First-principles data

[DFT (LDA)] rhombohedral B2NP in R3m, #160, biaxially strained by -2.4% in the (0001) plane, cell otherwise fixed (remark: without LO-TO splitting): top zone-centre optical mode = 1031 cm^-1
[DFT-PBEsol] TaNbP2 in Imm2 (remark: without LO-TO splitting): top zone-centre optical mode = 400 cm^-1
[DFT (r2SCAN)] orthorhombic SnGeO4 in Cmmm, #65, -1.2% [010] uniaxial strain (remark: without LO-TO splitting): top zone-centre optical mode = 824 cm^-1
[PET-OMat-S+D3(BJ) (machine-learned potential)] triclinic In3As2Sb in P1, #1 (remark: without LO-TO splitting): top zone-centre optical mode = 211 cm^-1
[DFT (r2SCAN)] trigonal Ti2ZrN3 in P-3m1, #164, under 7.5 GPa pressure (remark: without LO-TO splitting): top zone-centre optical mode = 607 cm^-1
[SevenNet-l3i5 (machine-learned potential)] orthorhombic SnTiCa2O6 in Pmm2, #25 (remark: without LO-TO splitting): top zone-centre optical mode = 751 cm^-1
[DFT-PBEsol] GeSe, sheet, under an in-plane biaxial strain of +1.5% (remark: without LO-TO splitting): top zone-centre optical mode = 239 cm^-1
[DFT-PBEsol] ScCu3Al2O6 in C2/m (remark: without LO-TO splitting): top zone-centre optical mode = 733 cm^-1